- Cs2 F6 La1 Rb1 (Fm-3m): DFT-HSE06 E_form -3.38 eV per atom
- Cl3 Ge1 Rb1 (Cmcm): PET-MAD-S 1.6 (machine-learned potential) E_form -1.44 eV per atom
- Cr1 Ir6 Ti1 (P-6m2): OFR2 E_form -0.46 eV per atom
- La4Ni3PtO10 (P-1): DFT-r2SCAN E_form -2.48 eV per atom